In experiments on BN (hexagonal, P63/mmc), the band gap is 6.4 eV (approximate). B3LYP predicts that w-BN (P6₃mc, No. 186) has a calculated bandgap of 7.29 eV.

MS2 gives Cd₂SeTe (R3m, No. 160) a calculated minimum direct energy gap of 0.524 eV.